First-principles data

Q: What does HSE06 give for an H interstitial near where pseudomorphic Al0.25Ga0.75As meets the (001) face of GaAs (distance from interface 1 0.1 Å into GaAs, charge +1 structure bonded to 1 As + 1 Ga, charge -1 structure bonded to 1 Ga) (remark: one site in one model; a metastable level; this method missed its lab check)?
A: The trap energy ET − Ev in GaAs band-edge reference, vertical transition +1 → 0 is 1.44 eV, the energy gained by relaxing the defect in charge state 0 from the geometry of charge state +1 is 0.22 eV, the trap energy ET − Ev in GaAs band-edge reference, vertical transition 0 → +1 is 0.87 eV, the energy gained by relaxing the defect in charge state +1 from the geometry of charge state 0 is 0.35 eV and the mass-weighted atomic displacement on charge capture or emission, ΔQ (+1/0) is 2.8 amu^½ Å.